Calculated properties

With r2SCAN, we obtain for Co substituting for Si at the Σ5 (310)[001] symmetric tilt grain boundary in fluorite NiSi2 (most stable site, one solute atom per 0.92 nm²) a shortest Co–Si interatomic distance involving the solute of 2.23 Å, a shortest Co–Ni interatomic distance involving the solute of 2.33 Å, a net atomic charge of the Co solute (Bader) of -0.59 e, a Hirshfeld magnetic moment of the Co solute of 0.43 μ_B and a site volume of the Co solute from Voronoi tessellation of 14.0 Å^3.